At the r2SCAN level, rhombohedral BaCa₂Ag₂Sn₂ (R3̄m) shows a wavelength at the reflectance minimum of 400 nm and a reflectivity at the bottom of the spectral dip of 40 %.

At the r2SCAN level, rhombohedral Y₂CTe (R3m) shows a wavelength at the reflectance minimum of 520 nm and a reflectivity at the bottom of the spectral dip of 28 %.

According to r2SCAN, AcMg2In2 (I4/mmm) has a wavelength at the reflectance minimum of 480 nm and a reflectivity at the bottom of the spectral dip of 51 %.

At the r2SCAN level, orthorhombic Ba₂IrCu (Amm2) shows a wavelength at the reflectance minimum of 650 nm and a reflectivity at the bottom of the spectral dip of 40 %.